We ran r2SCAN+rVV10 on Mo(CO)6 adsorbed on W(110), with half a layer of O in threefold hollows (2×1) (1.13 nm² cell) (remark: not checked against measurements; a bond of the adsorbed molecule is much longer than in the gas) and found that its molecular adsorption energy (negative if bound) is -1.11 eV.
We ran rev-vdW-DF2//r2SCAN+rVV10 on the reaction [C6H6N]* + ZrCl4 → Cl* + [C6H6N]ZrCl3 at a full inhibitor layer of aniline (bound by aniline + OH* → C6H6N* + H2O; 4.2 per nm²), less one molecule per cell, on amorphous HfO$_{2}$ film surface with an areal OH density of 6.7/nm² (slab cell with a surface area of 1.19 nm²) (remark: not checked against measurements; from a constrained structure, not a true saddle; one patch of a glass that a learned potential made; the constraint may raise the top; the products lie above the transition state) and found that its transition-state energy (relative to the separated reactants) is -0.15 eV.
When H2 adsorbed on amorphous SiO2 with 4.1 OH per nm², carrying the product of O-H* + CoCp(CO)2 → O-Co(CO)2* + CpH (1.45 nm² cell, gas at 10 Pa) is calculated with transition-state theory on ωB97M-V//r2SCAN+rVV10 (remark: not checked against measurements; one patch of a glass that a learned potential made; the precursor's own reaction is doubtful; the slab has a lower form), the log10 of the equilibrium fractional coverage by the intact molecule, ignoring reactions (250 °C) is -7.1.
We ran optB88-vdW//r2SCAN+rVV10 on bis(N,N'-diisopropylacetamidinato)manganese adsorbed on a-Si$_{3}$N$_{4}$ slab terminated by NH$_{2}$ (4.3 nm⁻²) and NH (4.3 nm⁻²) (slab cell with a surface area of 2.33 nm²) (remark: not checked against measurements; one patch of a glass that a learned potential made; the adsorbed molecule has a nearly broken bond; the slab has a lower form) and found that its molecular adsorption energy (negative if bound) is -1.47 eV.
When the reaction InCp → In* + C5H5* (InCp = (cyclopentadienyl)indium) at a full inhibitor layer of aniline (bound by aniline → C6H6N* + ½ H2; 2.6 per nm²), less one molecule per cell, on bare Mo(110) (1.54 nm² cell, gas at 10 Pa) is calculated with transition-state theory on rev-vdW-DF2//r2SCAN+rVV10 (remark: not checked against measurements; the product can fall back, so it assumes a further step that takes 1 s; with estimated vibrations), the log10 of the net rate per site in s⁻¹, ignoring competing reactions (150 °C) is 0.2, the log10 of the net rate per site in s⁻¹, ignoring competing reactions (250 °C) is 0.2 and the log10 of the net rate per site in s⁻¹, ignoring competing reactions (350 °C) is 0.0.
When the reaction [C4H9S]* + SiH3(NSi2H6) → NSi2H6* + [C4H9S]SiH3 at a full inhibitor layer of butanethiol (bound by BuSH → C4H9S* + ½ H2; 6.1 per nm²), less one molecule per cell, on Cu(111) (clean surface) (slab cell with a surface area of 1.48 nm²) is calculated with optB88-vdW//r2SCAN+rVV10 (remark: not checked against measurements; other bonds change too), the reaction energy (from the separated reactants to the separated products) is 1.92 eV.
We ran transition-state theory on rev-vdW-DF2//r2SCAN+rVV10 on the reaction MoH(MeCp)(CO)(NO)* + H2 → MoH2(CO)(NO)* + MeCpH on Si(100)-(2×1), with one H on each dimer atom, carrying the product of Mo(MeCp)(CO)2(NO) → Mo(MeCp)(CO)(NO)* + CO (A = 1.18 nm², P = 10 Pa) (remark: not checked against measurements; a lower path may exist) and found that its Arrhenius activation energy of the reaction from the adsorbed state (250 °C) is 1.41 eV, its log10 of the rate constant of the reaction from the adsorbed state in s⁻¹ (250 °C) is -4.5 and its log10 of the forward rate per site in s⁻¹, ignoring the reverse reaction (250 °C) is -11.3.
When the reaction [C4H7O]* + Ru(tmm)(CO)3 → [C4H7O]Ru(tmm)(CO)2* + CO (Ru(tmm)(CO)3 = tricarbonyl(trimethylenemethane)ruthenium) at a full inhibitor layer of butanal (bound by butanal → C4H7O* + ½ H2; 6.1 per nm²) on bare Co(0001) (1.47 nm² cell, gas at 10 Pa) is calculated with transition-state theory on rev-vdW-DF2//r2SCAN+rVV10 (remark: not checked against measurements; from a constrained structure, not a true saddle; with estimated vibrations), the log10 of the rate constant of the reaction from the adsorbed state in s⁻¹ (250 °C) is -48.8.
We ran transition-state theory on rev-vdW-DF2//r2SCAN+rVV10 on bis(ethylcyclopentadienyl)ruthenium adsorbed on a full inhibitor layer of hexanethiol (bound by HexSH → C6H13S* + ½ H2; 5.7 per nm²), less one molecule per cell, on Ru(0001) (clean surface) (A = 1.57 nm², P = 10 Pa) (remark: not checked against measurements; with estimated vibrations) and found that its log10 of the equilibrium fractional coverage by the intact molecule, ignoring reactions (250 °C) is -9.7.
When the reaction MoO2Cl2 → MoO2Cl* + Cl* at a full inhibitor layer of aniline (bound by aniline → C6H6N* + ½ H2; 4.3 per nm²) on bare NiAl(110) (0.92 nm² cell) is calculated with rev-vdW-DF2//r2SCAN+rVV10 (remark: not checked against measurements; other bonds change too; the inhibitors move aside, over an unknown barrier), the reaction energy (from the separated reactants to the adsorbed products) is 0.07 eV.
We ran rev-vdW-DF2//r2SCAN+rVV10 on MoO2Cl2 adsorbed on a full inhibitor layer of aniline (bound by aniline → C6H6N* + ½ H2; 3.9 per nm²), less one molecule per cell, on bare cubic TaN(100), distorted (1.54 nm² cell) (remark: not checked against measurements; its electronic state is in doubt; the ideal slab's distortion is peculiar to this cell) and found that its molecular adsorption energy (negative if bound) is -5.14 eV.
When the reaction O-H* + Hf(NMe2)4 → O-Hf(NMe2)3* + HNMe2 (with further changes of bonds; Hf(NMe2)4 = tetrakis(dimethylamido)hafnium) on GaN(0001), with OH on three in four of the top Ga atoms and H2O on the rest (1.05 nm² cell, gas at 10 Pa) is calculated with transition-state theory on HSE06-D3(BJ)//r2SCAN+rVV10 (remark: r2SCAN+rVV10 missed its lab check on sticking probabilities; a lower path may exist; a lower, reacted state exists; other bonds change too; the polar slab has an unscreened field; the slab has a lower form), the log10 of the net rate per site in s⁻¹, ignoring competing reactions (150 °C) is 2.0, the log10 of the net rate per site in s⁻¹, ignoring competing reactions (250 °C) is 0.4, the log10 of the net rate per site in s⁻¹, ignoring competing reactions (350 °C) is -0.6 and the log10 of the net rate per site in s⁻¹, ignoring competing reactions (450 °C) is -1.4.
When the reaction ZrCp(NMe2)3 → Zr(NMe2)3* + C5H5* (ZrCp(NMe2)3 = (cyclopentadienyl)tris(dimethylamido)zirconium) on bare TiN(100) surface (slab cell with a surface area of 1.16 nm²) is calculated with optB88-vdW//r2SCAN+rVV10 (remark: r2SCAN+rVV10 missed its lab check on barriers; crowded by its periodic images; from a constrained structure, not a true saddle), the activation barrier (from the adsorbed state) is 1.08 eV.
We ran r2SCAN+rVV10 on the reaction Hf(NMe2)4 → C8H23HfN4* + H* (by C-H scission; Hf(NMe2)4 = tetrakis(dimethylamido)hafnium) at a full inhibitor layer of aniline (bound by aniline → C6H6N* + ½ H2; 3.0 per nm²), less one molecule per cell, on Rh(111) (clean surface) (slab cell with a surface area of 0.99 nm²) (remark: r2SCAN+rVV10's magnetism here may be an artefact) and found that its Bader charge of the reacting Rh atom at the transition state is 0.03 e, its Bader charge of the reacting C atom at the transition state is 0.40 e and its Bader charge of the reacting H atom at the transition state is -0.04 e.
We ran transition-state theory on rev-vdW-DF2//r2SCAN+rVV10 on H2O adsorbed on a full inhibitor layer of ethanol (bound by EtOH → C2H5O* + ½ H2; 4.2 per nm²) on Pt(111) (clean surface) (slab cell with a surface area of 1.67 nm²) (remark: r2SCAN+rVV10 missed its lab check on layers' densities and losses) and found that its Arrhenius activation energy of molecular desorption (250 °C) is 0.53 eV, its log10 of the rate constant of molecular desorption in s⁻¹ (150 °C) is 9.8, its log10 of the rate constant of molecular desorption in s⁻¹ (250 °C) is 11.1, its log10 of the rate constant of molecular desorption in s⁻¹ (350 °C) is 11.9 and its log10 of the rate constant of molecular desorption in s⁻¹ (450 °C) is 12.5.
When the reaction Ru(EtCp)* + H2 → RuH* + EtCpH on amorphous WO3 with 4.1 OH per nm² (a model of tungsten's native oxide), carrying the product of O-H* + Ru(EtCp)(NC4H4) → O-Ru(EtCp)* + pyrrole (A = 1.46 nm², P = 10 Pa) is calculated with transition-state theory on HSE06-D3(BJ)//r2SCAN+rVV10 (remark: not checked against measurements; a lower path may exist; a structure isn't fully relaxed; includes a rearrangement of the surface; one patch of a glass that a learned potential made; the product can fall back, so it assumes a further step that takes 1 s; the reference surface relaxed to a lower form; with estimated vibrations), the log10 of the net rate per site in s⁻¹, ignoring competing reactions (150 °C) is -15.0, the log10 of the net rate per site in s⁻¹, ignoring competing reactions (250 °C) is -14.3, the log10 of the net rate per site in s⁻¹, ignoring competing reactions (350 °C) is -13.8 and the log10 of the net rate per site in s⁻¹, ignoring competing reactions (450 °C) is -13.5.
We ran r2SCAN+rVV10 on the reaction Ru(tmm)(CO)3 → Ru(tmm)(CO)2* + CO (Ru(tmm)(CO)3 = tricarbonyl(trimethylenemethane)ruthenium) at a full inhibitor layer of acetylacetone (enol) (bound by Hacac + OH* → C5H7O2* + H2O; 2.5 per nm²) on model Ru native oxide: disordered RuO$_{2}$ overlayer on Ru(0001), 3.8 OH per nm² (slab cell with a surface area of 1.57 nm²) (remark: not checked against measurements; one patch of a glass that a learned potential made) and found that its reaction energy (from the separated reactants to the separated products) is -0.35 eV.
When the initial uptake of WF6 with no inhibitor on adsorbate-free W(110) against non-crystalline Si$_{3}$N$_{4}$ with 4.3 NH$_{2}$ and 4.3 NH per square nanometre (gas-phase precursor at a pressure of 10 Pa) is calculated with transition-state theory on r2SCAN+rVV10 (no better than guessing on published processes) (remark: this method missed its lab check on sticking probabilities; first steps on ideal surfaces, not a film's selectivity; one patch of a glass that a learned potential made; the slab has a lower form; this approach missed its lab check on selectivity), the log10 of the uptake rate on W(110) over that on Si3N4 (250 °C) is 0.2, the log10 of the uptake rate on W(110) over that on Si3N4 (400 °C) is 0.5 and the log10 of the uptake rate on W(110) over that on Si3N4 (550 °C) is 0.8.
When bis(cyclopentadienyl)ruthenium adsorbed on pristine amorphous Al$_{2}$O$_{3}$ (slab cell with a surface area of 1.11 nm²) is calculated with transition-state theory on HSE06-D3(BJ)//r2SCAN+rVV10 (remark: not checked against measurements; includes a rearrangement of the surface; one patch of a glass that a learned potential made), the Arrhenius activation energy of molecular desorption (250 °C) is 1.15 eV, the log10 of the rate constant of molecular desorption in s⁻¹ (150 °C) is 3.5, the log10 of the rate constant of molecular desorption in s⁻¹ (250 °C) is 6.1, the log10 of the rate constant of molecular desorption in s⁻¹ (350 °C) is 7.9 and the log10 of the rate constant of molecular desorption in s⁻¹ (450 °C) is 9.1.
We ran transition-state theory on rev-vdW-DF2//r2SCAN+rVV10 (no better than guessing on published processes) on the initial uptake of tetrakis(ethylmethylamido)hafnium with no inhibitor on Ru(0001), with a full layer of H in fcc hollows versus amorphous SiO2 with 4.1 OH per nm² (precursor at 10 Pa) (remark: this method missed its lab check on sticking probabilities; first steps on ideal surfaces, not a film's selectivity; one patch of a glass that a learned potential made; the slab has a lower form; this approach missed its lab check on selectivity; uptake on H-covered Ru may be too high; uptake on SiO2 may be too high) and found that its log10 of the uptake rate on H-covered Ru over that on SiO2 (150 °C) is -7.3, its log10 of the uptake rate on H-covered Ru over that on SiO2 (250 °C) is -7.3 and its log10 of the uptake rate on H-covered Ru over that on SiO2 (350 °C) is -7.2.
We ran optB88-vdW//r2SCAN+rVV10 on bis(ethylcyclopentadienyl)ruthenium adsorbed on a full inhibitor layer of ethanol (bound by EtOH + OH* → C2H5O* + H2O; 3.4 per nm²), less one molecule per cell, on Mo native oxide, modeled as a-MoO$_{3}$ with 4.1 OH/nm² (slab cell with a surface area of 1.46 nm²) (remark: not checked against measurements; one patch of a glass that a learned potential made; the adsorbed precursor is ionized, so this holds only at about one per cell) and found that its molecular adsorption energy (negative if bound) is -1.33 eV.
We ran transition-state theory on optB88-vdW//r2SCAN+rVV10 on the reaction Ru(C6H6)(chd·H)* + H2 → RuH(C6H6)* + chd·H2 on a-TiO$_{2}$ at 4.1 OH nm⁻² with surface-bound O-Ru(C$_{6}$H$_{6}$)(chd·H)* from the Ru(C$_{6}$H$_{6}$)(chd) + O-H* step that moves H onto chd (A = 1.46 nm², P = 10 Pa) (remark: not checked against measurements; one patch of a glass that a learned potential made) and found that its Arrhenius activation energy of desorption of the gaseous product (250 °C) is 0.62 eV and its log10 of the rate constant of desorption of the gaseous product in s⁻¹ (250 °C) is 10.6.
When the reaction PH2(tBu) → PH(tBu)* + H* (PH2(tBu) = (tert-butyl)phosphine) on Ge(100)-(2×1):H with one H per dimer atom (A = 1.28 nm², P = 10 Pa) is calculated with transition-state theory on rev-vdW-DF2//r2SCAN+rVV10 (remark: this method missed its lab check on sticking probabilities), the Arrhenius activation energy of the reaction from the adsorbed state (250 °C) is 0.92 eV, the log10 of the rate constant of the reaction from the adsorbed state in s⁻¹ (250 °C) is 3.0, the log10 of the reverse rate constant in s⁻¹ (250 °C) is 4.1 and the log10 of the forward rate per site in s⁻¹, ignoring the reverse reaction (250 °C) is -6.8.